NaZnP (P4/nmm), start: HSE06
functional: GW (G0W0@HSE06)
theoretical band gap Eg: 2.2 eV

tetragonal copper cadmium iodide (Cu2CdI4) (I-42m, No. 121)
functional: HSE06 hybrid DFT
theoretical band gap Eg: 2.6 eV